Calculated properties

According to ωB97M-V//ωB97X-D3(BJ), the gas-phase conversion of Nb(CH3O)5 to Nb(CH3O)4(HCOO) via protonolysis by HCOOH with release of CH3OH (remark: this method missed its lab check on transition metals' reaction enthalpies) has an enthalpy change of the reaction at 298 K of -46.7 kJ/mol, a ΔG of reaction at 100 °C and 1 bar of -40.4 kJ/mol, a ΔG of reaction at 200 °C and 1 bar of -39.0 kJ/mol, a ΔG of reaction at 300 °C and 1 bar of -37.7 kJ/mol and a ΔG of reaction at 400 °C and 1 bar of -36.4 kJ/mol.
According to CCSD(T)//ωB97X-D3(BJ), the gas-phase reaction Al(CH3CH(CH3)O)(CH3)2 + HBr → Al(CH3CH(CH3)O)(CH3)Br + CH4 has an enthalpy change of the reaction at 298 K of -169.2 kJ/mol.
At the PW6B95-D3(BJ)//ωB97X-D3(BJ) level, the gas-phase abstraction MoHCp(CO)3 + O → MoCp(CO)3 + OH (remark: the same calculation in ωB97M-V missed its lab check on transition metals' reaction enthalpies) shows an enthalpy change of the reaction at 298 K of -144.7 kJ/mol.
At the PBE0-D3(BJ)//ωB97X-D3(BJ) level, the oxidative addition reaction [Cu(acac)] + Si2H6 → [Cu(SiH3)2(acac)] in the gas phase (acac: acetylacetonate) (remark: the same calculation in ωB97M-V missed its lab check on transition metals' reaction enthalpies; the bond is only partly broken in the product) shows an enthalpy change of the reaction at 298 K of -89.8 kJ/mol.
According to PBE0-D3(BJ)//ωB97X-D3(BJ), the gas-phase abstraction W((CH3)3CN)2(N(CH3)2)2 + OH → W(CH3C(CH2)(CH3)N)((CH3)3CN)(N(CH3)2)2 + H2O (remark: the same calculation in ωB97M-V missed its lab check on transition metals' reaction enthalpies) has an enthalpy change of the reaction at 298 K of -63.2 kJ/mol.
According to ωB97M(2)//PBE0-D3(BJ), the gas-phase reaction CH2CCHCHCHCCH → CHCCHCCHCCH + H2 (remark: not checked against measurements) has a reaction enthalpy Δ_rH at T = 298 K of 202.6 kJ/mol.
According to PW6B95-D3(BJ)//ωB97X-D3(BJ), the gas-phase conversion of SiBr2I2 to SiBrI3 via protonolysis by HI with release of HBr has an enthalpy change of the reaction at 298 K of 7.8 kJ/mol.
At the PW6B95-D3(BJ)//ωB97X-D3(BJ) level, the gas-phase formation of CoCl(CO)3 and BCl2CH2CHCH2 from Co(CH2CHCH2)(CO)3 and BCl3 via ligand exchange (remark: not checked against measurements) shows an enthalpy change of the reaction at 298 K of -12.9 kJ/mol.
At the CCSD(T)//ωB97X-D3(BJ) level, the gas-phase formation of WH4(O) and BH2Cl from WH3(O)Cl and BH3 via ligand exchange (remark: not checked against measurements) shows an enthalpy change of the reaction at 298 K of 100.5 kJ/mol.
At the ωB97M-V//ωB97X-D3(BJ) level, the gas-phase protolysis RuF5 + CH3CH(CH3)OH → Ru(CH3CH(CH3)O)F4 + HF (remark: this method missed its lab check on transition metals' reaction enthalpies) shows an enthalpy change of the reaction at 298 K of -77.5 kJ/mol, a ΔG of reaction at 100 °C and 1 bar of -67.1 kJ/mol, a ΔG of reaction at 200 °C and 1 bar of -63.7 kJ/mol, a ΔG of reaction at 300 °C and 1 bar of -60.5 kJ/mol and a ΔG of reaction at 400 °C and 1 bar of -57.3 kJ/mol.
According to CCSD(T)//ωB97X-D3(BJ), the gas-phase formation of Mo(CH3)2Cl2 and Al(CH3)2Cl from Mo(CH3)Cl3 and Al(CH3)3 via ligand exchange (remark: not checked against measurements) has an enthalpy change of the reaction at 298 K of -42.0 kJ/mol.
According to CCSD(T)//ωB97X-D3(BJ), the gas-phase conversion of SiF(OCH3)3 to SiF2(OCH3)2 via protonolysis by HF with release of CH3OH has an enthalpy change of the reaction at 298 K of -33.6 kJ/mol.
At the r²SCAN-D4//ωB97X-D3(BJ) level, the gas-phase reaction Mo(CO)5 + Si(OH)(OSiH3)3 → MoH(OSi(OSiH3)3)(CO)5 (second reactant: a molecular model of a lone silanol; surface modeled: silica) (remark: not checked against measurements; the path may end in a higher isomer of the product) shows an enthalpy change of the reaction at 298 K of -11.9 kJ/mol.
According to PBE0-D3(BJ)//ωB97X-D3(BJ), the gas-phase formation of ScH2Cl and SiH3Cl from ScHCl2 and SiH4 via ligand exchange (remark: not checked against measurements) has an enthalpy change of the reaction at 298 K of 142.3 kJ/mol.
According to r²SCAN-D4//ωB97X-D3(BJ), the gas-phase protolysis Sn(N(CH3)2)4 + N2H4 → Sn(N(CH3)2)3(NH2NH) + HN(CH3)2 has an enthalpy change of the reaction at 298 K of 1.9 kJ/mol.
At the r²SCAN-D4//ωB97X-D3(BJ) level, the gas-phase conversion of Sn(CH3)3(OH) to Sn(CH3)2(OH)2 via protonolysis by H2O with release of CH4 shows an enthalpy change of the reaction at 298 K of -62.8 kJ/mol.